Computed values

* monoclinic O6 Rb1 V1 W1 (Cc): at 0 K, r2SCAN largest clamped Pockels coefficient r 26.89 pm/V, largest clamped n³r over the permittivity along the field 6.76 pm/V, clamped n³r in the best direction 295.6 pm/V
* NaLaSn2(P2S6)2 (P1): at 0 K, r2SCAN largest clamped Pockels coefficient r 23.04 pm/V, largest clamped n³r 355.7 pm/V, largest clamped n³r over the permittivity along the field 14.00 pm/V
* MgP2 (Pna21): at 0 K, r2SCAN largest clamped Pockels coefficient r 3.74 pm/V, largest clamped n³r over the permittivity along the field 8.01 pm/V, clamped n³r in the best direction 69.6 pm/V
* monoclinic K1 Na1 O14 Si4 Ta2 (Pc): at 0 K, r2SCAN largest clamped Pockels coefficient r 30.97 pm/V, clamped n³r in the best direction 176.0 pm/V, largest clamped n³r over the permittivity along the field 11.03 pm/V
* monoclinic Ba1 Be4 O26 Pb1 Sr6 Ti7 (Cm): at 0 K, r2SCAN largest clamped Pockels coefficient r 47.73 pm/V, largest clamped n³r over the permittivity along the field 8.81 pm/V, clamped n³r in the best direction 544.0 pm/V
* monoclinic Ba7 Be4 O26 Pb1 Ti7 (Cm): at 0 K, LDA largest clamped Pockels coefficient r 37.85 pm/V, largest clamped n³r 525.4 pm/V, largest clamped n³r over the permittivity along the field 10.87 pm/V
* monoclinic Ag4 As1 P1 Se6 (Cm): at 0 K, r2SCAN largest clamped Pockels coefficient r 9.55 pm/V, largest clamped n³r 320.8 pm/V, clamped n³r over the permittivity along the field in the best direction 19.27 pm/V
* orthorhombic K1 O6 V1 W1 (Pna21): at 0 K, r2SCAN largest clamped Pockels coefficient r 59.40 pm/V, largest clamped n³r over the permittivity along the field 18.03 pm/V, clamped n³r in the best direction 554.1 pm/V
* orthorhombic K1 Se1 Tl1 (Pmn21): at 0 K, r2SCAN+rVV10 largest clamped Pockels coefficient r 10.59 pm/V, largest clamped n³r 167.6 pm/V, clamped n³r over the permittivity along the field in the best direction 15.47 pm/V
* monoclinic Ge1 K1 O5 Ta1 (C2/c): at 0 K, the Pockels tensor largest clamped Pockels coefficient r 0.00 pm/V, largest clamped n³r over the permittivity along the field 0.00 pm/V, clamped n³r in the best direction 0.0 pm/V
* triclinic As1 Bi1 Na2 S4 (P1): at 0 K, r2SCAN+rVV10 largest clamped Pockels coefficient r 69.78 pm/V, largest clamped n³r 1782.7 pm/V, clamped n³r over the permittivity along the field in the best direction 58.30 pm/V
* Sc2GaN3 (Cmc21): at 0 K, r2SCAN largest clamped Pockels coefficient r 3.92 pm/V, largest clamped n³r over the permittivity along the field 2.03 pm/V, clamped n³r in the best direction 72.5 pm/V
* r-boron nitride: at 0 K, r2SCAN+rVV10 largest clamped Pockels coefficient r 4.11 pm/V, largest clamped n³r 39.2 pm/V, clamped n³r over the permittivity along the field in the best direction 6.30 pm/V
* trigonal AuCl (gold(I) chloride) (P3221): at 0 K, r2SCAN+D4 largest clamped Pockels coefficient r 1.02 pm/V, largest clamped n³r 7.5 pm/V, clamped n³r over the permittivity along the field in the best direction 1.89 pm/V
* trigonal Na1 Se1 Tl1 (P3m1): at 0 K, r2SCAN+rVV10 largest clamped Pockels coefficient r 12.43 pm/V, largest clamped n³r 215.0 pm/V, clamped n³r over the permittivity along the field in the best direction 18.06 pm/V
* rhombohedral Li1 Mo1 O6 V1 (R3): at 0 K, r2SCAN+rVV10 largest clamped Pockels coefficient r 26.63 pm/V, largest clamped n³r 332.1 pm/V, clamped n³r over the permittivity along the field in the best direction 19.80 pm/V
* monoclinic Al1 Nb1 O5 Sr1 (C2/c): at 0 K, the Pockels tensor largest clamped Pockels coefficient r 0.00 pm/V, largest clamped n³r over the permittivity along the field 0.00 pm/V, clamped n³r in the best direction 0.0 pm/V
* triclinic Ge2 K2 Nb1 O10 Ta1 (P-1): at 0 K, the Pockels tensor largest clamped Pockels coefficient r 0.00 pm/V, largest clamped n³r over the permittivity along the field 0.00 pm/V, clamped n³r in the best direction 0.0 pm/V
* LaAlN2 (Pna21): at 0 K, r2SCAN largest clamped Pockels coefficient r 9.09 pm/V, largest clamped n³r over the permittivity along the field 6.19 pm/V, clamped n³r in the best direction 134.2 pm/V
* orthorhombic Sb2S5 (antimony(V) sulfide) (Ama2): at 0 K, r2SCAN+rVV10 largest clamped Pockels coefficient r 25.88 pm/V, largest clamped n³r 484.1 pm/V, clamped n³r over the permittivity along the field in the best direction 27.98 pm/V